Computed values

SrMnPtO<sub>6</sub> [#149] was studied in r²SCAN + SOC (remark: may be wrong, to judge by measurements), where its orbital moment of Mn for c-axis magnetisation equals -0.042 Bohr magnetons, its orbital moment of Pt for c-axis magnetisation equals 0.045 Bohr magnetons, its orbital moment of O for c-axis magnetisation equals 0.012 Bohr magnetons, its Mn orbital magnetic moment (spin quantization axis along [1 −1 0]) equals -0.035 Bohr magnetons, its Pt orbital magnetic moment (spin quantization axis along [1 −1 0]) equals 0.126 Bohr magnetons and its O orbital magnetic moment (spin quantization axis along [1 −1 0]) equals 0.016 Bohr magnetons.